DFT results

Mg$_{2}$Zn$_{2}$S$_{3}$Se [#160] was studied in DFT (PBEsol), where its hole mass (harmonic mean over directions) equals 0.404 m_e.